When tetragonal Ga₈P₂As₄BiSb (I4̄2m) is calculated with HSE06 (remark: doubtful: it includes the strain energy of another functional's geometry), the energy relative to the composition-weighted average of Ga₄PAs₂Sb and Ga₄PAs₂Bi in their P4̄m2 forms is 0.608 meV/atom.